First-principles data

Within PW91, monoclinic Cs5RbBr6 (P2/m, No. 10) (uniaxial ε_[100] = -2.4%, ε_⊥ = 0) is found to have a m_e* of 0.33 m_0.
Ba2ZrTiO6 (Fm-3m) (at 7.5 GPa) was studied in rigid-ion Morse (force field), where its cell volume per atom equals 13.2 Å³ per atom.
trigonal Al2GaNP2 (P3m1, No. 156) (at p = 4.5 GPa) was studied in DFT-PBE, where its lattice parameter along the a axis equals 3.622 Å, its c-axis length equals 8.914 Å, its ρ_calc equals 3.274 g cm⁻³, its average nearest-neighbor distance ⟨d_NN⟩ equals 2.127 Å, its shortest Ga–neighbor distance in the first coordination shell equals 2.162 Å and its longest Ga–X distance (X = first-shell neighbor) equals 2.326 Å.
Within PBE+D3(BJ), InGa3Se2S2 (P3m1) (at 1.5 GPa) is found to have a calculated minimum direct energy gap of 0.967 eV.
trigonal ordered In0.5Ga0.5P0.5As0.5 (P3m1, No. 156) (-1.6% isotropic strain within the (0001) plane) was studied in MACE-MPA-0 (machine-learned potential) (remark: without LO-TO splitting), where its highest Γ-point phonon frequency equals 303 cm-1.
Within HSE06@PBE, rhombohedral ordered MgS0.5Te0.5 (R3m, No. 160) is found to have a calculated band gap E_g of 2.23 eV.
Within DFT-PBEsol, tetragonal AgAuSn (I4/mmm, No. 139) (+1.5% strain applied along the [110] axis) is found to have a cell volume per atom of 19.8 Å³ per atom.
tetragonal ordered Li2TiSn0.5Si0.5O5 (P-4m2, No. 115) was studied in DFT (r2SCAN), where its m_e* equals 2.12 m_0.
Within DFT (LDA), AsSb3 (Cm) (-1% biaxial strain in the (100) plane) is found to have a calculated band gap E_g of 0.00 eV.
A freestanding sheet of ordered ZrTa0.5Nb0.5S2Se2 (both in-plane lattice constants changed by +1.5%) was studied in rev-vdW-DF2 (remark: doubtful), where its WF equals 5.49 eV.
Within DFT-PBE, tetragonal TaNb2Ru9 (P4/mmm, No. 123) (-2.4% strain applied along the [110] axis) is found to have an average Poisson strain of 0.688 %.
LaLuO2S (P3m1) (-0.75% biaxial strain in the (0001) plane) was studied in DFT-PBE (remark: without LO-TO splitting), where its highest Γ-point phonon frequency equals 671 cm-1.
hexagonal Zr2Al3C4 (P63/mmc, No. 194) was studied in DFT (r2SCAN), where its formation energy equals -0.67 eV per atom.
Within CHGNet 0.3.0 (machine-learned potential), half-Heusler ScNiSb (F-43m, No. 216) is found to have a cell volume per atom of 19.2 Å³ per atom.
Within DFT-PBE, monoclinic CoNiGeS4 (Cm, No. 8) (fixed CoNiSnS4 cell) is found to have a calculated band gap E_g of 0.00 eV.
CdBe2N2 (P-3m1) was studied in DFT-PBEsol, where its m_e* equals 0.22 m_0.